First-principles data

r2SCAN+rVV10 gives monoclinic Co3Cu2Ni (Pm, no. 6) a magnetization M of 1.05 μB/atom. rev-vdW-DF2 gives an ultrathin sheet of rhombohedral AgBiP2Se6 (R-3, no. 148) (1L) (remark: doubtful) an ionization potential (IP) of 5.86 eV. DFT (LDA) gives Hf substituting for V in A15 V3Pt (Pm-3n) (1 in 24) a DOS within ~0.4 eV of E_F of 1.210 states/eV per atom. DFT-PBEsol predicts that a nitrogen-on-carbon substitution in hexagonal C2PtTi3 (P6_3/mmc, no. 194) (1 out of 16) has a ΔE_sub of -2.18 eV. DFT-PBEsol gives a strontium-on-potassium substitution (9-fold site) in tetragonal F7K3Ni2 (I4/mmm, no. 139) (1 out of 6) (remark: not the ground state) a ΔE_sub of -2.05 eV. PET-MAD-S 1.6 (machine-learned potential) predicts that neutral scandium on the lanthanum site in cubic Al2LaSc (Fm-3m, no. 225) (64-atom supercell, elemental reference states) has an E_form of -0.07 eV. DFT-PBEsol predicts that α-B3NdO6 has a maximum local spin moment of 2.894 μB. HSE12s gives a thin (100)-oriented layer of Ag4Al3 (parent-cubic {211} orientation, thickness of about 11 Å, with replacement of the outermost silver by mercury) a calculated band gap E_g of 0.00 eV. DFT-PBEsol predicts that BaZnSe2 (Pnma) has a Θ_D (elastic) of 199.6 K. r2SCAN0 predicts that orthorhombic S4SnZr (Pmn2_1, no. 31) has a calculated widest band gap in the vicinity of the Fermi level of 1.799 eV and a calculated ε(lowest unoccupied) − ε(highest occupied) of 1.799 eV. LAK predicts that neutral aluminum on the platinum site in tetragonal AlPtRh2 (I-4m2, no. 119) (32-atom supercell, elemental reference states) (remark: doubtful: it includes the strain energy of another functional's geometry) has an E_form of -1.34 eV. PET-MAD-S 1.6+D3(BJ) (machine-learned potential) gives the (11-20) surface plane of rhombohedral ordered Cd0.8Hg0.2S0.4Se0.6 (R3m, no. 160) (8.5 Å slab) a specific surface energy of 0.46 J/m². DFT-PBEsol predicts that Fe4PtNi (Pmmm) (remark: doubtful) has a magnetization M of 1.94 μB/atom. r2SCAN+SOC gives the (010) surface plane of monoclinic Sc3Se2Si (C2/c, no. 15) (17.2 Å slab) an electron work function of 3.76 eV. MS-B86bl predicts that the (001) surface plane of orthorhombic SSc3Se2 (Immm, no. 71) (22.8 Å slab) (remark: doubtful: it includes the strain energy of another functional's geometry) has a specific surface energy of 0.59 J/m². DFT-r2SCAN predicts that the (100) surface plane of tetragonal Cu2MnNi (I4/mmm, no. 139) (5.3 Å slab) has a magnetization M of 1.19 μB/atom. DFT-r2SCAN predicts that monoclinic O8TiV3 (Pm, no. 6) has a maximum local spin moment of 0.839 μB. DFT-HSE06 gives a rhodium-on-copper substitution in trigonal Al3Cu2 (P-3m1, no. 164) (1 out of 18) a ΔE_sub of -3.30 eV. MS-PBEl predicts that the (110) surface plane of cubic BaBiHgRb (F-43m, no. 216) (8.9 Å slab) has an ionization potential (IP) of 2.73 eV. DFT-PBEsol predicts that monoclinic GeHf2SiTi (Cm, no. 8) has a DOS within ~0.4 eV of E_F of 0.660 states/eV per atom and an energy relative to the composition-weighted average of Hf2TiSi2 and Hf2TiGe2 in their C2/m forms of 1.624 meV atom⁻¹. DFT-HSE06 gives monoclinic ordered Sc3As2Se0.5S0.5 (C2, no. 5) a DOS within ~0.4 eV of E_F of 0.256 states/eV per atom. DFT-PBEsol predicts that trigonal AgLaO8Se2 (P-3m1, no. 164) has a ΔH_f of -1.27 eV/atom. rVV10 predicts that a rhenium-on-silicon substitution in orthorhombic Se2Si (1 out of 16) has a ΔE_sub of 2.69 eV. HSE12s gives the (001) surface plane of triclinic FeNi3Pd (P-1, no. 2) (10.7 Å slab) a magnetization M of 1.31 μB/atom. SOGGA predicts that an arsenic-on-germanium substitution (site 1 of 2) in tetragonal ordered La4Ge2.5Sn0.5 (I-4, no. 82) (1 out of 10) has a DOS within ~0.4 eV of E_F of 0.656 states/eV per atom. DFT-r2SCAN gives a palladium-on-silicon substitution in hexagonal BaSi2 (P6/mmm, no. 191) (1 out of 24) a DOS within ~0.4 eV of E_F of 0.437 states/eV per atom. WC gives the (110) surface plane of tetragonal BeTe2Zn (I-42d, no. 122) (6.2 Å slab) a calculated direct band gap of 1.997 eV. OFR2 gives a lead-on-tin substitution (site 3 of 4) in monoclinic AuNiSn6 (C2/m, no. 12) (1 out of 24) (remark: doubtful) a DOS within ~0.4 eV of E_F of 0.483 states/eV per atom. DFT-r2SCAN predicts that trigonal AgCo (P-3m1, no. 164) has a DOS within ~0.4 eV of E_F of 0.611 states/eV per atom, a spin polarisation of the electronic states near the Fermi level of -57.61 % and a maximum local spin moment of 2.033 μB. DFT-PBEsol gives CaPbGeO4 (Fdd2) a v_t (polycrystal) of 2.107 km s⁻¹ and a Θ_D (elastic) of 287.3 K. vdW-DF-cx predicts that FeWO4Cl (P4/nmm) (remark: not the ground state; doubtful) has a direction-averaged hole mass m_h (harmonic mean) of 2.508 m0. DFT-HSE06 predicts that a magnesium-on-silver substitution in cubic AgBiCu4 (F-43m, no. 216) (1 out of 4) has a ΔE_sub of -0.67 eV.